DFT results

Task: estimate the PBE result for Co substituting for Pd (next to 12 Pd) in PtPd2 in P-3m1 (1 in 16) (remark: doubtful).
Answer: density of states within about 0.4 eV of the Fermi level 1.520 states/eV per atom and spin polarisation near the Fermi level -15.44 %

Q: What does LDA give for a two-dimensional structure of monoclinic Ge<sub>2</sub>SeTe in No. 11 (1 layer)?
A: The cleavage energy is 0.52 J/m2.

Task: estimate the PBE result for a two-dimensional structure of SnPbGe<sub>6</sub>S<sub>3</sub>Se<sub>5</sub>.
Answer: electron effective mass 0.26 m_e

Q: What does WC give for tetragonal thorium copper silicide ThCu<sub>2</sub>Si<sub>2</sub> in No. 139?
A: The density of states within about 0.2 eV of the Fermi level is 0.302 states/eV per atom.

Task: estimate the PBEsol result for trigonal intermetallic Al<sub>2</sub>Ni in No. 164.
Answer: density of states within about 0.4 eV of the Fermi level 0.439 states/eV per atom

Task: estimate the RPBE result for the (10-10) surface of trigonal intermetallic CoCuSn<sub>2</sub> in No. 164 (10.3 Å film).
Answer: density of states within about 0.2 eV of the Fermi level 0.744 states/eV per atom

Task: estimate the PBE result for orthorhombic SnSiO<sub>4</sub> in No. 71.
Answer: hole mass (harmonic mean over directions) 1.551 m_e and highest zone-centre vibration of the computed cell 838.8 cm⁻¹

Task: estimate the PBE0@PBE result for a neutral Hf-on-Zr antisite in HfZrO4 in P21/m (24-atom cell).
Answer: calculated widest gap near the Fermi level 7.049 eV and calculated gap between filled and empty levels 7.049 eV